Calculated properties

r²SCAN run on C4H6FN3Zn (space group I-42d, #122) finished: refractive indices for light polarised (across c) = 1.605, refractive indices for light polarised (along c) = 1.617
r²SCAN run on Sr2SiO3Cl2 (space group I4/m, #87) (remark: without LO-TO splitting) finished: highest zone-center phonon frequency = 1052 cm⁻¹
r²SCAN+rVV10 run on GeOSe (space group P21/c, #14) finished: calculated band gap = 2.31 eV
r²SCAN run on LaCuIn (space group P-62m, #189) finished: plasma energy = 2.6 eV, root mean square Fermi speed = 0.34 ×10⁶ m/s, coupling weighted logarithmic mean phonon energy = 9.6 meV, coupling weighted root mean square phonon energy = 11 meV, lambda times mean square phonon energy = 45 meV², phonon energy below which half of lambda lies = 9.7 meV